DFT results

aqueous cleavage of the Si-N bond of Si(NH2)2F-NHSiH3 (a cluster model of silicon nitride) by NH2OH (by its O), 3 added explicit waters, c(etchant) = 1 mol/L, along the associative path by ωB97M-V/C-PCM//B3LYP-D4 (remark: this method missed its lab check; the change with temperature is unreliable; probably overstates the barrier, as another protonated group would leave first; ωB97M-V's Si-N barriers are far below those from measured etch rates) => log10 of the Eyring rate per bond in s⁻¹ (80 °C, 1 mol/L of etchant) 3.7
amorphous Ga-Zn mixed oxide with a molar Ga-to-Zn ratio of 1:2, O atom (bonded to 1 Ga and 2 Zn; 3.72 Å from the defect) at interstitial H (charge +1; as a hydroxyl; nearest metals Zn at 2.3 Å, Zn at 2.4 Å, Ga at 2.5 Å, Zn at 2.5 Å and Zn at 2.6 Å) by HSE06 on r²SCAN geometries (remark: such values missed their lab check; a learned potential made the glass) => quadrupole coupling C_Q of ¹⁷O 4.68 MHz
bare C54-TiSi2(001), surface Ti atom (bonded to 8 Si, and to N of the adsorbate; 0.1 Å below the adsorbate-free surface's top heavy atom) beside reacted NO (split into N (on Si and Ti) and O (on Si and Ti)), coverage 0.64 per nm² by RPBE ΔSCF on r²SCAN+rVV10 geometries (remark: its lab check passed, but had no case like this; the thin slab distorts; the surface is metastable, as it has a lower form; other products may be lower) => core-level Ti 2p3/2 binding-energy shift (relative to the substrate's own line) 0.41 eV
bare (0001) face of alpha-phase Al2O3, ligand transfer O* + CF4 → O-CF3* + F*, which hands F to a top Al atom (originally bonded to 3 O), surface unit cell of 1.37 nm² by RPBE//r²SCAN+rVV10 (remark: not checked against measurements) => activation barrier (from the adsorbed state) 1.73 eV, transition-state energy (relative to the separated reactants) 1.86 eV, overall barrier (largest rise from any state to a later one) 1.86 eV
cobalt disilicide in Fm-3m, molybdenum diffusing by the vacancy mechanism, substitutional on the Co site, paired with V_Co by RPBE on r²SCAN geometries (remark: not checked against measurements; a structure wasn't relaxed in its final electronic state) => solute-vacancy binding energy (positive if they attract) 0.81 eV
a 5-atom Ti cluster on W(110), unreacted with the surface by RPBE (remark: the same calculation in r2SCAN+rVV10 missed its lab check) => energy of the heaped or upright form less the flat-lying form 1.92 eV
GdScO3 perovskite, pseudomorphic (001) layer, equibiaxial strain +1%, crystal symmetry P21/m by PBEsol (remark: not checked against measurements) => lowest zone-center optical phonon (20-atom cell, no LO-TO splitting) 80 cm-1, highest zone-center optical phonon (20-atom cell, no LO-TO splitting) 652 cm-1
methylated amorphous SiO2 with 2.8 Si-CH3/nm² and 1.4 OH/nm² (model of SiOCH), inhibitor layer of HCOOH (bound by HCOOH + OH* → CHO2* + H2O), surface cell area 1.45 nm², 0.7 molecules nm⁻² by r²SCAN+rVV10 (remark: one patch of a glass that a learned potential made; the slab may have a lower form) => fraction of the surface covered by the molecules' van der Waals spheres 0.10, diameter of the widest opening 12.4 Å, mean height of the molecules' top atoms above the surface 1.1 Å
amorphous Al2O3/amorphous SiO2 heterostructure, Si atom (bonded to 3 O at 1.62 to 1.63 Å and 1 Si at 2.31 Å; 1.5 Å from the defect's centre; 1.0 Å into the amorphous SiO2 from the interface) at an O vacancy (charge 0; 1.7 Å into the amorphous SiO2 from the interface) in a stack by PBEsol ΔSCF on HSE06 geometries (remark: atoms' shifts narrowly missed their lab check; one small model of the interface; the frozen core made Si's shifts 12% too large in test molecules) => core-level Si 2p binding-energy shift (relative to the same atom without the defect) -0.61 eV, initial-state part of the Si 2p shift (relative to the same atom without the defect) -0.20 eV, final-state (screening) part of the Si 2p shift (relative to the same atom without the defect) -0.41 eV
3C-silicon carbide in F-43m, lithium hopping between interstitial positions, path: the lowest for long-range travel, charge +1 by HSE06 (remark: not checked against measurements) => lowest principal value of the saddle's elastic dipole less the ground state's orientation average (positive if it expands the crystal) -4.2 eV, middle principal value of the saddle's elastic dipole less the ground state's orientation average (positive if it expands the crystal) 5.4 eV, highest principal value of the saddle's elastic dipole less the ground state's orientation average (positive if it expands the crystal) 5.4 eV
scandium monosilicide in Cmcm, O_i by PBEsol (remark: not checked against measurements) => formation energy relative to that of O's most stable site (extreme Sc-rich limit, where a native defect costs no energy) 1.09 eV, formation energy relative to that of O's most stable site (extreme Si-rich limit, where a native defect costs no energy) 0.00 eV, formation energy relative to that of O's most stable site (chemical potentials midway between their two extremes) 0.00 eV
one antimony atom on free-standing monolayer 1H-TaS2 with one tantalum vacancy, where the atom settles on the sheet by rev-vdW-DF2 (remark: the same calculation in r2SCAN+rVV10 missed its lab check) => distance from the sheet's mid-plane 2.59 Å
[ZrF2(OH)3(H2O)]⁻(aq) → [ZrF2(OH)3]⁻(aq) step (octahedral → TBP, both in the singlet state), stoichiometry completed with H₂O(l) by LC-ωPBE-D3(BJ)/SMD//B3LYP-D4 with no outer waters (remark: not checked against measurements) => standard Gibbs energy change at 25 °C 0.7 kJ/mol
H atom transfer from adsorbed AlH2 to the Al-terminated Al3Ta(110) surface, leaving AlH* by harmonic transition-state theory on rev-vdW-DF2 (remark: this method missed its lab check on barriers; the saddle has no imaginary mode on a rigid slab) => log10 of the forward rate constant in s⁻¹ (200 °C) 6.8, log10 of the forward rate constant in s⁻¹ (300 °C) 7.9, log10 of the forward rate constant in s⁻¹ (400 °C) 8.8
isolated neutral Cl–K diatomic system, for the lowest-energy unrestricted determinant found by scalar-relativistic r²SCAN => net number of unpaired spins (1.6 Å apart) 0.00, net number of unpaired spins (1.8 Å apart) 0.00, net number of unpaired spins (2 Å apart) 0.00, net number of unpaired spins (2.2 Å apart) 0.00
polar orthorhombic (Pca21) HfO2 with Al on 12.5% of the cation sites and compensating vacancies on 3.12% of the O sites, with the dopants filling adjacent cation planes in turn, normal to the polar phase's c axis, stress-free, Hf28Al4O62 cell by r²SCAN+rVV10 => mean Born effective charge of Al 3.22 e, mean Born effective charge of Hf 5.11 e, mean Born effective charge of O -2.52 e